{"compound": "InGaZnO4 (amorphous, bare surface)", "system": "surface Ga atom (bonded to 3 O, and to N of the adsorbate; 1.8 Å below the adsorbate-free surface's top heavy atom) beside intact adsorbed SiMe3(NHSiMe3), coverage 0.86 per nm²", "method": "PBEsol ΔSCF on r2SCAN+rVV10 geometries", "remark": "its lab check passed, but had no case like this; one small patch, and a learned potential made the glass; a bond of the surface opens", "core-level Ga 2p3/2 binding-energy shift (relative to the substrate's own line) [eV]": 0.08}